Relaxed structures from a DFT study of an ordered monolayer of the carboxylic acid C7H6O2 (R-COOH → RCOO* + ½ H2, R = phenyl) on bare Al(111)

They can include metastable forms, forms that only their symmetry keeps from distorting, and reference structures, such as a clean host or a free molecule. Many lattices were held, and may come from another functional. Learned potentials proposed many of the starting structures, and made any amorphous part.

A slab (24 Al, 14 C, 10 H and 4 O atoms), relaxed in rev-vdW-DF2 with the first 12 atoms held:
52
Lattice="-8.4608 0 0 0 -4.8848 0 0 0 30" pbc="T T F"
Al -5.641 -3.257 1
Al -2.82 -3.257 1
Al 0 -3.257 1
Al -7.051 -0.814 1
Al -4.23 -0.814 1
Al -1.41 -0.814 1
Al -7.051 -4.071 3.303
Al -4.23 -4.071 3.303
Al -1.41 -4.071 3.303
Al -5.641 -1.628 3.303
Al -2.82 -1.628 3.303
Al 0 -1.628 3.303
Al -5.678 -4.88 5.583
Al -4.191 -2.437 5.584
Al -8.458 -4.843 5.673
Al -2.759 -4.828 5.695
Al -7.108 -2.386 5.69
Al -1.41 -2.4 5.675
Al -5.634 -3.286 7.824
Al -4.234 -0.844 7.827
Al -8.439 -3.206 8.218
Al -2.847 -3.224 8.192
Al -7.024 -0.782 8.181
Al -1.428 -0.764 8.217
O -6.922 -1.106 10.048
O -2.938 -3.55 10.06
O -8.155 -3.002 10.112
O -1.7 -0.559 10.112
C -2.398 -4.532 10.695
C -7.452 -2.089 10.689
C -7.227 -2.171 12.142
C -2.606 -4.615 12.152
H -3.94 -2.912 12.226
H -5.889 -0.472 12.192
H -0.027 -3.903 12.385
H -1.346 -1.464 12.372
C -3.427 -3.681 12.809
C -6.398 -1.235 12.785
C -7.872 -3.164 12.898
C -1.955 -0.727 12.896
C -3.564 -3.734 14.193
C -6.252 -1.278 14.169
C -7.736 -3.189 14.282
C -2.081 -0.762 14.281
H -4.198 -3.002 14.696
H -5.611 -0.544 14.662
H -1.557 -1.535 14.849
C -2.881 -4.704 14.934
H -8.257 -3.956 14.86
C -6.932 -2.24 14.922
H -2.982 -4.731 16.023
H -6.828 -2.255 16.011

A slab (24 Al, 14 C, 10 H and 4 O atoms), relaxed in rev-vdW-DF2 with the first 12 atoms held:
52
Lattice="-1.4101 7.3272 0 -5.6405 0 0 0 0 30" pbc="T T F"
Al -5.641 1.628 1
Al -2.82 1.628 1
Al -4.23 4.071 1
Al -1.41 4.071 1
Al -5.641 6.513 1
Al -2.82 6.513 1
Al -4.23 0.814 3.303
Al -1.41 0.814 3.303
Al -5.641 3.257 3.303
Al -2.82 3.257 3.303
Al -4.23 5.699 3.303
Al -1.41 5.699 3.303
Al -1.375 2.442 5.611
Al -4.264 2.465 5.606
Al -5.637 4.895 5.645
Al -4.244 7.289 5.576
Al -5.6 0.01 5.664
Al -2.806 4.823 5.668
Al -2.868 1.618 7.805
Al -2.865 6.489 7.847
Al -5.717 1.597 8.196
Al -4.286 4.033 8.212
Al -1.426 4.054 8.202
Al -5.63 6.518 8.209
O -5.702 1.265 10.079
O -3.988 3.999 10.1
O -1.728 4.11 10.083
O -5.679 6.838 10.093
C -4.977 0.4 10.698
C -2.854 4.06 10.7
C -4.96 0.426 12.171
C -2.84 4.081 12.176
H -1.233 1.419 12.321
H -6.467 4.837 12.278
H -4.453 6.764 12.312
H -4.851 3.331 12.351
C -0.395 0.989 12.877
C -3.971 3.672 12.897
C -1.693 4.515 12.857
C -5.279 7.212 12.871
C -1.688 4.552 14.249
C -0.386 0.99 14.27
C -3.946 3.685 14.289
C -5.258 7.254 14.263
H -1.233 1.42 14.812
H -4.816 3.339 14.847
H -6.447 4.92 14.774
H -4.4 6.844 14.8
C -4.93 0.47 14.964
C -2.809 4.131 14.968
H -4.917 0.488 16.057
H -2.798 4.152 16.061

A slab (24 Al, 14 C, 10 H and 4 O atoms), relaxed in rev-vdW-DF2 with the first 12 atoms held:
52
Lattice="-1.4101 7.3272 0 -5.6405 0 0 0 0 30" pbc="T T F"
Al -5.641 1.628 1
Al -2.82 1.628 1
Al -4.23 4.071 1
Al -1.41 4.071 1
Al -5.641 6.513 1
Al -2.82 6.513 1
Al -4.23 0.814 3.303
Al -1.41 0.814 3.303
Al -5.641 3.257 3.303
Al -2.82 3.257 3.303
Al -4.23 5.699 3.303
Al -1.41 5.699 3.303
Al -4.233 2.364 5.63
Al -1.405 2.384 5.622
Al -5.655 4.892 5.576
Al -2.812 4.897 5.565
Al -7.047 7.323 5.662
Al -4.217 7.308 5.707
Al -4.239 4.108 7.754
Al -1.415 4.106 7.852
Al -2.801 1.677 8.147
Al -5.676 6.488 8.194
Al -5.642 1.674 8.32
Al -2.819 6.511 8.266
O -3.024 1.973 10.018
O -5.421 6.322 10.081
O -3.159 6.435 10.141
O -5.282 1.94 10.198
C -4.11 2.138 10.692
C -4.308 6.421 10.721
H -1.985 3.401 11.72
C -3.973 2.633 12.073
C -4.364 6.569 12.185
H -0.982 0.086 12.276
H -6.357 5.764 12.355
C -2.782 3.273 12.458
H -5.942 2.007 12.682
C -5.519 6.211 12.896
C -3.276 7.144 12.857
C -5.014 2.48 13.001
C -2.641 3.744 13.76
H -1.722 4.254 14.051
C -1.948 0.071 14.223
C -4.848 2.919 14.311
C -5.579 6.435 14.269
H -1.116 0.557 14.737
C -3.664 3.555 14.693
H -6.473 6.15 14.828
C -4.509 7.042 14.933
H -5.652 2.777 15.038
H -3.543 3.917 15.718
H -4.574 7.243 16.005

A slab (28 Al, 14 C, 10 H and 4 O atoms), relaxed in rev-vdW-DF2 with the first 14 atoms held:
56
Lattice="-9.8709 -2.4424 0 0 -4.8848 0 0 0 30" pbc="T T F"
Al -7.051 -5.699 1
Al -4.23 -5.699 1
Al -8.461 -3.257 1
Al -5.641 -3.257 1
Al -2.82 -3.257 1
Al 0 -3.257 1
Al -1.41 -0.814 1
Al -8.461 -6.513 3.303
Al -7.051 -4.071 3.303
Al -4.23 -4.071 3.303
Al -1.41 -4.071 3.303
Al -5.641 -1.628 3.303
Al -2.82 -1.628 3.303
Al 0 -1.628 3.303
Al -5.646 -4.909 5.623
Al -9.854 -2.47 5.573
Al -1.438 -2.471 5.573
Al -7.077 -2.415 5.625
Al -4.218 -2.414 5.625
Al -8.417 -4.851 5.659
Al -2.877 -4.851 5.666
Al -9.867 -5.785 7.832
Al -1.412 -0.893 7.833
Al -5.652 -3.232 7.873
Al -7.055 -5.717 8.228
Al -4.238 -5.722 8.216
Al -8.51 -3.284 8.212
Al -2.783 -3.271 8.179
O -2.764 -3.587 10.046
O -7.268 -5.484 10.106
O -4.02 -5.469 10.088
O -8.511 -3.593 10.087
C -7.951 -4.574 10.708
C -3.322 -4.561 10.679
C -3.133 -4.649 12.135
C -8.12 -4.667 12.168
H -1.709 -3.021 12.208
H -6.767 -6.334 12.347
H -9.542 -3.039 12.273
H -4.482 -1.431 12.345
C -8.989 -3.79 12.842
C -2.251 -3.77 12.79
C -7.412 -5.642 12.891
C -3.828 -5.622 12.875
C -9.133 -3.887 14.223
C -2.083 -3.861 14.169
C -7.548 -5.72 14.274
C -3.668 -5.693 14.255
H -9.812 -3.206 14.74
H -1.395 -3.177 14.672
H -6.995 -6.479 14.831
H -4.211 -1.565 14.826
C -8.407 -4.842 14.942
C -2.797 -4.812 14.905
H -8.519 -4.909 16.028
H -2.67 -4.873 15.989

A slab (28 Al, 14 C, 10 H and 4 O atoms), relaxed in rev-vdW-DF2 with the first 14 atoms held:
56
Lattice="-5.6405 -4.8848 0 1.4101 -7.3272 0 0 0 30" pbc="T T F"
Al -4.23 -10.584 1
Al -2.82 -8.141 1
Al 0 -8.141 1
Al -4.23 -5.699 1
Al -1.41 -5.699 1
Al -2.82 -3.257 1
Al 0 -3.257 1
Al -4.23 -8.956 3.303
Al -1.41 -8.956 3.303
Al -2.82 -6.513 3.303
Al 0 -6.513 3.303
Al -4.23 -4.071 3.303
Al -1.41 -4.071 3.303
Al 0 -1.628 3.303
Al -4.267 -7.366 5.621
Al -1.43 -7.322 5.58
Al -5.623 -4.877 5.585
Al -2.792 -4.895 5.637
Al -1.425 -2.514 5.647
Al -2.819 -9.816 5.651
Al 0.009 -4.922 5.747
Al 0.001 -8.119 7.771
Al -2.863 -8.16 7.916
Al -4.198 -5.665 7.911
Al -1.435 -5.744 8.169
Al 0.013 -3.209 8.166
Al -4.217 -10.618 8.3
Al -2.833 -3.224 8.282
O -0.212 -3.013 10.043
O -1.208 -5.893 10.05
O -2.475 -3.002 10.144
O 1.054 -5.889 10.163
C -0.107 -5.951 10.719
C -1.317 -2.921 10.703
H -4.737 -7.844 12.223
C -0.189 -6.087 12.181
H -2.334 -5.834 12.226
C -1.241 -2.706 12.155
H -3.706 -11.263 12.418
H -1.954 -9.716 12.364
C -1.434 -5.978 12.828
C 0.001 -2.776 12.812
C 0.979 -6.275 12.938
C -2.411 -2.464 12.894
C -1.497 -6.02 14.217
C 0.059 -2.642 14.195
C 0.904 -6.331 14.326
C -2.341 -2.318 14.276
H -4.618 -7.607 14.707
H -2.461 -5.907 14.719
H -1.841 -9.445 14.847
H -3.827 -11.372 14.913
C -1.11 -2.418 14.93
C -0.33 -6.191 14.969
H -1.059 -2.312 16.017
H -0.384 -6.221 16.06

A slab (28 Al, 14 C, 10 H and 4 O atoms), relaxed in rev-vdW-DF2 with the first 14 atoms held:
56
Lattice="-9.8709 -2.4424 0 0 -4.8848 0 0 0 30" pbc="T T F"
Al -7.051 -5.699 1
Al -4.23 -5.699 1
Al -8.461 -3.257 1
Al -5.641 -3.257 1
Al -2.82 -3.257 1
Al 0 -3.257 1
Al -1.41 -0.814 1
Al -8.461 -6.513 3.303
Al -7.051 -4.071 3.303
Al -4.23 -4.071 3.303
Al -1.41 -4.071 3.303
Al -5.641 -1.628 3.303
Al -2.82 -1.628 3.303
Al 0 -1.628 3.303
Al -8.455 -4.908 5.574
Al -2.824 -4.867 5.622
Al -4.245 -2.479 5.622
Al -7.02 -2.415 5.599
Al -0.046 -0.027 5.583
Al -5.684 -4.857 5.692
Al -1.472 -2.417 5.667
Al -8.449 -3.284 7.815
Al -0.001 -3.319 7.846
Al -4.219 -5.743 7.887
Al -7.082 -5.755 8.179
Al -2.808 -3.308 8.244
Al -1.365 -0.84 8.204
Al -5.631 -3.29 8.252
O -7.092 -5.469 10.046
O -5.855 -3.575 10.121
O -2.619 -3.026 10.117
O -1.374 -1.137 10.074
C -6.554 -4.493 10.694
C -1.966 -2.088 10.711
C -6.762 -4.43 12.149
H -8.153 -6.082 12.164
C -1.879 -2.105 12.18
H -0.495 -0.449 12.27
H -3.226 -3.779 12.379
H -5.436 -2.748 12.416
C -7.633 -5.34 12.774
C -6.09 -3.463 12.917
C -2.614 -3.051 12.915
C -1.064 -1.177 12.853
C -7.821 -5.283 14.151
C -0.992 -1.2 14.242
C -6.268 -3.427 14.298
C -2.552 -3.053 14.306
H -8.504 -5.985 14.634
H -0.352 -0.483 14.763
C -7.133 -4.336 14.918
H -3.129 -3.788 14.871
H -5.741 -2.676 14.89
C -1.739 -2.13 14.972
H -7.277 -4.301 16.001
H -1.684 -2.138 16.064

A slab (16 Al, 7 C, 5 H and 2 O atoms), relaxed in rev-vdW-DF2 with the first 8 atoms held:
30
Lattice="-5.6405 0 0 0 -4.8848 0 0 0 30" pbc="T T F"
Al -2.82 -3.257 1
Al 0 -3.257 1
Al -4.23 -0.814 1
Al -1.41 -0.814 1
Al -4.23 -4.071 3.303
Al -1.41 -4.071 3.303
Al -2.82 -1.628 3.303
Al 0 -1.628 3.303
Al -1.432 -2.451 5.638
Al -5.632 -0.008 5.631
Al -2.864 -4.839 5.731
Al -4.201 -2.403 5.651
Al -5.615 -3.267 7.877
Al -1.397 -0.862 7.904
Al -2.777 -3.27 8.226
Al -4.239 -0.839 8.211
O -2.88 -3.574 10.101
O -4.157 -0.557 10.092
C -3.543 -4.495 10.709
C -3.604 -4.459 12.181
H -2.111 -2.909 12.348
H -5.108 -1.118 12.297
C -2.785 -3.57 12.898
C -4.486 -0.425 12.868
C -2.847 -3.539 14.288
C -4.556 -0.374 14.257
H -2.209 -2.848 14.844
H -5.247 -1.032 14.79
C -3.735 -4.378 14.969
H -3.787 -4.346 16.06

A slab (16 Al, 7 C, 5 H and 2 O atoms), relaxed in rev-vdW-DF2 with the first 8 atoms held:
30
Lattice="2.8203 4.8848 0 -2.8203 4.8848 0 0 0 30" pbc="T T F"
Al 0 1.628 1
Al -1.41 4.071 1
Al 1.41 4.071 1
Al 0 6.513 1
Al 0 3.257 3.303
Al -1.41 5.699 3.303
Al 1.41 5.699 3.303
Al 0 8.141 3.303
Al -1.412 2.449 5.641
Al -1.402 7.334 5.642
Al 0.002 4.845 5.733
Al 0.003 9.748 5.672
Al -0.003 1.681 7.924
Al 0.017 6.611 7.94
Al -1.416 4.147 8.328
Al 1.431 4.106 8.331
O 1.139 4.094 10.211
O -1.119 4.263 10.205
C 0.01 4.204 10.817
C 0.013 4.282 12.29
H -1.917 5.246 12.38
H -0.874 8.224 12.48
C 1.108 3.788 13.018
C -1.075 4.864 12.961
C 1.102 3.861 14.409
C -1.056 4.965 14.35
H -1.891 5.443 14.868
H 1.943 3.453 14.974
C 0.026 4.457 15.076
H 0.032 4.525 16.167
